Simulation summary

compound, symmetry, system, method, result
Sr3Y4O9, C2/m, Ca on Y's site, "the study of a defect (r²SCAN, against HSE06's band edges, with one trapped carrier's self-interaction removed)", "formation energy of the defect with the Fermi level at mid-gap, under growth conditions that favour it -0.26 eV"
Si15C16P(010) surface, #6, -, DFT-r2SCAN, E_surf 2.33 J m⁻²